Computed values

Task: estimate the LDA result for CsCaHClF [Pmmm].
Answer: computed band gap Eg 3.1 eV

Task: estimate the HSEsol result for Sr2NiGe [R3m].
Answer: computed band gap Eg 0.0 eV

Q: What does PBEsol give for the (11-20) surface of Pd2Te3 [R-3m] (6.0 Å film)?
A: The computed band gap Eg is 0.0 eV.

Q: What does HSE06 give for Au6In3Sb2 [P21/c]?
A: The computed band gap Eg is 0.0 eV.